First-principles data

gaseous Ge(dmae)2, name: bis(2-dimethylaminoethoxo)germanium; ωB97M-V//ωB97X-D3(BJ); Ge 4p share of the orbital emptied by vertical ionization 23 %; Ge 4s share of the orbital emptied by vertical ionization 23 %; O 2p share of the orbital emptied by vertical ionization 20 %; N 2p share of the orbital emptied by vertical ionization 18 %; H 1s share of the orbital emptied by vertical ionization 6 %; C 2p share of the orbital emptied by vertical ionization 6 %